SrTlTeBr (R3m, No. 160)
functional: r2SCAN+rVV10
principal EFG component Vzz at the Tl site: -2.48 ×10²¹ V/m²
asymmetry parameter of the electric field gradient at Tl: 0.00
principal EFG component Vzz at the Sr site: 1.46 ×10²¹ V/m²
asymmetry parameter of the electric field gradient at Sr: 0.00
magnitude of the Sr quadrupole coupling constant: 10.7 MHz
frequency of the uppermost Sr NQR line: 1.79 MHz